orthorhombic Cr2Ge2TiZr [Pmn21] by r2SCAN => incompressibility 118 GPa
monoclinic Cu3O6Y [C2/m] by r2SCAN => volume per atom 12.8 Å3/atom
tetragonal FeHf2Nb [P4/nmm] by r2SCAN => formation enthalpy -0.01 eV atom⁻¹
rhombohedral Cu2Pd3Te4 [R-3m] by r2SCAN+rVV10 => crystal density 8.55 g/cm³, energy above the convex hull of competing phases 52 meV/atom, energy of cohesion 3.74 eV atom⁻¹, DOS at EF 0.47 per eV per atom
monoclinic C9Cr5NaSe8 [C2/m], (001) surface plane by PBEsol => surface energy γ 0.04 J/m^2
hexagonal AlGeMn4Sn [P6/mmm] by r2SCAN => largest site-resolved magnetic moment 3.29 Bohr magnetons, μ0M 0.00 T, magnitude of the spin polarization at the Fermi level 0.00 %, min(E_non-FM) − EFM -100 meV per magnetic atom
monoclinic MnRh3Sb4 [Pm] by r2SCAN+rVV10 => largest site-resolved magnetic moment 3.88 Bohr magnetons, μ0M 0.00 T, magnitude of the spin polarization at the Fermi level 0.00 %, min(E_non-FM) − EFM -11 meV per magnetic atom
orthorhombic CoRu2S6 [Pca21] by r2SCAN+rVV10 => volume per atom 14.5 Å3/atom
triclinic Ba3InN4Sc [P-1] by r2SCAN => net magnetic moment μ 0.00 μB per atom
tetragonal NdO6RbTa2 [P4mm] by r2SCAN => formation enthalpy -2.97 eV atom⁻¹
InTi4N5 [P2/m] by r2SCAN => net magnetic moment μ 0.00 μB per atom
triclinic CCo8F9Mg4NO40Si16 [P1] by r2SCAN+U+rVV10 => incompressibility 39 GPa